First-principles data

[DFT-r2SCAN] amorphous oxide with a metal composition of In:Ga:Zn = 1:3:6, Zn atom (neighbours O at 2.00, 2.04 and 2.10 Å; H at 1.64 Å; nearest metal Zn at 2.62 Å; 1.64 Å from the defect) at interstitial H (charge -1; as H on metal; nearest metals Zn at 1.6 Å, Zn at 1.7 Å, Zn at 2.9 Å, Zn at 3.1 Å and Zn at 3.2 Å) (remark: such values missed their lab check; a learned potential made the glass; usually not the lowest form at this charge; includes a lasting rearrangement of the glass): C_Q(⁶⁷Zn) = -25.3 MHz, ηQ = 0.76
[G0W0@ωB97X-D3(BJ)//ωB97X-D3(BJ)] gaseous RuO2H, name: hydridodioxoruthenium (remark: not checked against measurements): ionisation energy of occupied level 7, counted from the highest, degenerate levels grouped = 13.6 eV, ionisation energy of occupied level 8, counted from the highest, degenerate levels grouped = 14.4 eV, ionisation energy of occupied level 9, counted from the highest, degenerate levels grouped = 15.4 eV, ionisation energy of occupied level 10, counted from the highest, degenerate levels grouped = 15.7 eV, ionisation energy of occupied level 11, counted from the highest, degenerate levels grouped = 16.2 eV, ionisation energy of occupied level 12, counted from the highest, degenerate levels grouped = 28.7 eV
[r2SCAN+rVV10 on r2SCAN geometries] NiAl intermetallic in Pm-3m, (110) cleavage through a layer of substitutional Cu on Ni sites, 2.16 Cu/nm² (1 per 4 in-plane primitive cells), charge-neutral cell, cleaved between planes 2.02 Å apart, Ni and Al in the outermost layer of both faces (remark: not checked against measurements): change in the work of rigid separation from the pure host value, per copper atom = -0.40 eV, maximum traction under rigid separation (estimated at the r2SCAN peak-traction opening) = 28.5 GPa, relative change in peak traction compared with the pure crystal, estimated at the r2SCAN peak opening = -1.7 %
[harmonic transition-state theory on optB88-vdW//rev-vdW-DF2] the reaction Al(N(CH3)2)(C2H5)* → Al(C2H5)* + N(CH3)2* on Al-terminated D023-ZrAl3(110) (remark: the same calculation in rev-vdW-DF2 missed its lab check on barriers): log10 of the rate constant of the forward reaction in s⁻¹ at 200 °C = 6.0, log10 of the rate constant of the forward reaction in s⁻¹ at 300 °C = 7.4, log10 of the rate constant of the forward reaction in s⁻¹ at 400 °C = 8.3, lg(k_rev/s⁻¹) at 300 °C, site-normalised, unit coverages = 6.8
[DFT-r2SCAN] AlAs (aluminum arsenide) in F-43m, copper on the aluminum sublattice at the Al-core 90° Shockley partial dislocation, Burgers vector 1/6⟨112⟩, line along ⟨110⟩, glide plane (111), core structure: glide set, with the double-period reconstruction, one defect per 16.1 Å of line (remark: this method missed its lab check in Si; includes the potential of a charged line, which depends on the cell): Eb to the dislocation (Eb > 0 attractive), EF − E_VBM = 0.78 eV = 1.92 eV, Eb to the dislocation (Eb > 0 attractive), EF − E_VBM = 1.29 eV = 0.78 eV
[HSE06 on r2SCAN geometries] a-Ga-Zn-O (cation ratio Ga:Zn = 2:1), Ga atom (bonded to 4 O; 3.51 Å from the defect) at an O vacancy (charge 0; the missing O was bonded to 3 Ga; nearest metals Ga at 1.5 Å, Ga at 1.9 Å, Ga at 2.2 Å, Ga at 3.1 Å and Zn at 3.4 Å) (remark: such values missed their lab check; a learned potential made the glass; includes a lasting rearrangement of the glass): ⁷¹Ga C_Q = -16.3 MHz
[optB88-vdW on rev-vdW-DF2 geometries] unmodified cobalt (0001), ordered monolayer of the carboxylic acid C19H38O2 (R-COOH → RCOO* + ½ H2, R = octadecyl), molecular coverage 5.44 nm⁻², 2 per periodic cell (remark: this kind of calculation missed its lab check; such changes were mostly too negative; noisy by about 0.05 eV): work-function modification Δϕ due to the coating = -1.50 eV
[harmonic transition-state theory on rev-vdW-DF2] decomposition of SiH2I2* to SiHI2* + H* over Co/Si-terminated CoSi(100) in the presence of coadsorbed CH2CHCH2 (3.4 nm⁻²), surface cell area 1.17 nm² (remark: this method missed its lab check on clean surfaces' barriers; the layer rearranges into a higher form than its reference, and a lower one may exist; it may split as it lands): log10 of the rate constant of the forward reaction in s⁻¹ at 200 °C = 13.0, log10 of the rate constant of the forward reaction in s⁻¹ at 300 °C = 13.1, log10 of the rate constant of the forward reaction in s⁻¹ at 400 °C = 13.1